Calculated properties

Compound & Symmetry & Theory & Result \\
\hline
Sc2Ni17C3 & R-3m & r2SCAN & average Bader charge of Sc 1.75 e; average Bader charge of Ni -0.02 e; average Bader charge of C -1.04 e \\
C14H6N2O4 & P-1 & r2SCAN+rVV10 shifted to the HSE06 gap & calculated absorption threshold measured from the band-gap energy 0.05 eV; energy at which direct absorption first reaches 10 per micrometre 2.60 eV; direct absorption coefficient at 589 nm 0.00 per μm; ideal solar conversion efficiency of a 0.5 micron thick PV cell without phonon-assisted absorption 12.3 % \\